Simulation summary

Calculations on the $\mathrm{Zn_{Si}}$ defect in 4H-silicon carbide [P6$_3$mc, hexagonal] (4H, Si(h) site, q = -2) with r2SCAN meta-GGA yield a Zn displacement from the ideal lattice site of 0.01 angstrom. With r2SCAN meta-GGA, we obtain for Zn on Al's site in AlSb [F-43m] (charge -1) a Zn displacement from the ideal lattice site of 0.00 angstrom. Calculations on the $\mathrm{Zn_{Si}}$ defect in β-silicon nitride (charge state -2) with r2SCAN meta-GGA yield a Zn displacement from the ideal lattice site of 0.06 angstrom. With r2SCAN meta-GGA, we obtain for a zinc dopant on a boron site in c-boron nitride (net charge: +1, number of unpaired electrons: 2) (remark: rough, as its spin state depends on the k-points) a Zn displacement from the ideal lattice site of 0.02 angstrom.